Sm2InTe [Cmcm]; r2SCAN+rVV10 (remark: 4f moments left out); magnetic moment 0.0 μB/atom
K2CdSnTe4 [I-42m]; r2SCAN; magnetic moment 0.0 μB/atom
La2Pd5Au12 [R-3m]; r2SCAN; magnetic moment 0.0 μB/atom
spinel cobalt rhodium oxide; r2SCAN; magnetic moment 0.0 μB/atom
LaCu2Ga2 [P4/nmm]; r2SCAN+rVV10; magnetic moment 0.0 μB/atom
MgRhBi2 [P-3m1]; r2SCAN; magnetic moment 0.0 μB/atom
Sn5SbTe4 [I4/mmm]; r2SCAN+rVV10; magnetic moment 0.0 μB/atom
Rb24Cd7SnI40 [I-4m2]; HSEsol; magnetic moment 0.0 μB/atom
LaThN2 [R-3m]; r2SCAN; magnetic moment 0.0 μB/atom
NaWO2(AsO4) [Pna2_1]; r2SCAN; magnetic moment 0.0 μB/atom
Ac2Ge2Te [R-3m]; r2SCAN+rVV10; magnetic moment 0.0 μB/atom
Al27As26N [P1]; HSE06; magnetic moment 0.0 μB/atom
Li4OI2 [I4/mmm]; r2SCAN+D4; magnetic moment 0.0 μB/atom
CdAlSbSe [Pca2_1]; r2SCAN+rVV10; magnetic moment 0.0 μB/atom
LiBa2Cu [P6_3/mmc]; vdW-DF-cx; magnetic moment 0.0 μB/atom
LiCu7Zn16Al8S32 [I-42m]; B3LYP; magnetic moment 0.0 μB/atom
Ba6Ag5 [Immm]; r2SCAN; magnetic moment 0.0 μB/atom
Sc7CrHf16N16 [Fmmm]; r2SCAN; magnetic moment 0.0 μB/atom
Ca7Ti8GeTe8O48 [P312]; HSEsol; magnetic moment 0.0 μB/atom
Ba7CdGa32O56 [C2]; r2SCAN; magnetic moment 0.0 μB/atom
Na3LuF6 [R3]; r2SCAN; magnetic moment 0.0 μB/atom
PuCu5Al7 [Imm2]; r2SCAN; magnetic moment 0.0 μB/atom
alpha-Ga4GeO8 [C2/m]; HSE06; magnetic moment 0.0 μB/atom
Sr4V4O11 [Pm]; r2SCAN; magnetic moment 0.0 μB/atom